Calculated properties

- TaN (P-62m), Ir migration by the vacancy mechanism, on Ta's site, paired with a vacancy of Ta: DFT (r2SCAN) QTAIM (Bader) net atomic charge of Ir at the saddle point -0.23 e, m_Ir at the TS 0.01 Bohr magnetons, transition-state relaxation volume 5.4 Å^3, minimum Ir-N distance at the transition state 2.04 Å, minimum Ir-Ta distance at the transition state 2.49 Å
- adsorbed CCOH on Al/Ru-terminated RuAl(110): rev-vdW-DF2 minimum adsorbate–surface C–Ru distance 1.91 Å, minimum adsorbate–surface C–Al distance 2.54 Å, intra-adsorbate C–C bond length 1.37 Å, d(C–O) in the adsorbate 1.32 Å, d(O–H) in the adsorbate 0.98 Å
- In-Zn-O in the amorphous phase (In:Zn at. ratio 1:1), O atom (bonded to 4 In at 2.14 to 2.39 Å), quenched structure 7, no defects: DFT (r2SCAN) (remark: such values missed their lab check; a learned potential made the glass) nuclear quadrupole coupling constant C_Q of ¹⁷O 2.26 MHz, asymmetry parameter η of the electric field gradient tensor 0.13
- the gas-phase protolysis Ga(CH3)3 + CH3C(O)OH → Ga(CH3C(O)O)(CH3)2 + CH4: transition-state theory with Eckart tunneling on CCSD(T)//ωB97X-D3(BJ) (remark: the same calculation in ωB97M-V missed its lab check on rates; overstated, as the saddle lies below the reactants; its basis overbinds saddles with such heavy atoms, so the barrier is probably too low) base-10 logarithm of the limiting high-pressure rate constant k_∞ in cm³ molecule⁻¹ s⁻¹ at 100 °C -11.4, base-10 logarithm of the limiting high-pressure rate constant k_∞ in cm³ molecule⁻¹ s⁻¹ at 200 °C -12.1, base-10 logarithm of the limiting high-pressure rate constant k_∞ in cm³ molecule⁻¹ s⁻¹ at 300 °C -12.5, base-10 logarithm of the limiting high-pressure rate constant k_∞ in cm³ molecule⁻¹ s⁻¹ at 400 °C -12.8